DFT results

short-circuited TiC(111)/Ga0.67Sc0.33N(0001)/TiC(111) capacitor with a wurtzite film and Ti-terminated electrodes, 8 cation planes thick, ordered alloy with zigzag chains of the rarer cation, rock-salt TiC strained to fit the film, single domain, at the interface that the polarization points toward
functional: r²SCAN+rVV10
remark: not checked against measurements; the electrode is strained by up to 6.3%; an interface reacted; the film reconstructed here
number of contacts from film Sc to electrode Ti, normalized by interface area: 10.6 per nm²
minimum distance between Sc in the film and Ti in the electrode: 3.00 angstrom
average Sc(film)–Ti(electrode) contact distance: 3.03 angstrom